{"compound": "S substituting for Si at the Σ9 (221)[1-10] symmetric tilt grain boundary in fluorite CoSi2", "system": "area per solute atom of 1.27 nm²", "method": "GGA-PBEsol", "remark": "not checked against measurements", "segregation energy from a substitutional site in bulk CoSi2 (negative if bound) (most stable site) [eV]": -0.72}